{"formula": "BaSrAu₂Si₂", "sg": "P6̄m2", "case": "periodic 1/1 multilayer", "xc": "SevenNet-l3i5 (machine-learned potential)", "polycrystalline shear modulus in the Voigt-Reuss-Hill approximation [GPa]": 19.91, "VRH-averaged elastic modulus E [GPa]": 53.62, "elastic tensor component C11 [GPa]": 98.90, "elastic tensor component C12 [GPa]": 60.73, "elastic tensor component C13 [GPa]": 41.76, "elastic tensor component C33 [GPa]": 63.55}
{"formula": "SrRhNiBiSb", "sg": "Pma2", "case": "periodic 2/2 multilayer", "xc": "mBEEF", "theoretical electronic band gap [eV]": 0.00}
{"formula": "TiVB₂", "sg": "Pmc2₁", "case": "periodic 1/1 multilayer", "xc": "MS1", "theoretical electronic band gap [eV]": 0.00}
{"formula": "Sc₂GeS", "sg": "R3̄m", "xc": "PET-MAD-S 1.6 (machine-learned potential)", "bulk elastic modulus [GPa]": 80}
{"formula": "ZrTiIr₆", "sg": "R3̄m", "case": "periodic 2/2 multilayer", "xc": "r2SCAN", "crystallographic density D_x [g/cm3]": 17.94, "average nearest-neighbour interatomic distance [Å]": 2.722, "unit cell dimension a [Å]": 5.532, "unit-cell edge length c [Å]": 27.07, "mean bond length at the Ti site for 12-fold coordination [Å]": 2.744, "mean bond length at the Zr site for 12-fold coordination [Å]": 2.787}
{"formula": "CrRu₃Zn₂", "sg": "P4/mmm", "xc": "MACE-MPA-0 (machine-learned potential)", "bulk elastic modulus [GPa]": 191}
{"formula": "In₂Se₂TeS", "sg": "C2/m", "case": "periodic 2/2 multilayer", "xc": "r2SCAN", "mean bond length at the S site for 4-fold coordination [Å]": 2.706, "mean bond length at the Te site for 4-fold coordination [Å]": 2.959}
{"formula": "BaZnBiH", "sg": "P3m1", "xc": "PBEsol", "m_e* [m₀]": 0.04}
{"formula": "NbZnCd2", "sg": "P4/mmm", "xc": "vdW-DF-C09", "remark": "doubtful: it includes the strain energy of another functional's geometry", "heat of formation [eV atom⁻¹]": -0.02}
{"formula": "Y₂CS", "sg": "R3m", "xc": "SCAN", "m_e* [m₀]": 0.29}
{"formula": "Nb2Co2SiGe", "sg": "P21/m", "case": "2 + 2 superlattice", "xc": "r2SCAN", "heat of formation [eV atom⁻¹]": -0.58}
{"formula": "Ba₂Ca₂Mg₃Cd", "sg": "Cmm2", "case": "periodic 2/2 multilayer", "xc": "HSE06", "mean atomic volume [Å³ per atom]": 35.8}